{"formula": "Mo(110) (clean) vs. a-SiO₂ (4.1 OH nm⁻²)", "case": "initial uptake of Mo(C6H6)2 after the inhibitor acetic acid (100 Pa; a layer with a one-molecule gap in each cell wherever it stays), precursor at 10 Pa", "xc": "transition-state theory on optB88-vdW//r2SCAN+rVV10 (no better than guessing on published processes)", "remark": "r2SCAN+rVV10 missed its lab check on sticking probabilities; first steps on ideal surfaces, not a film's selectivity; one patch of a glass that a learned potential made; the slab has a lower form; this approach missed its lab check on selectivity; uptake on SiO2 is rough", "log10 of the Mo(110)/SiO₂ uptake rate ratio at 150 °C": 14.5}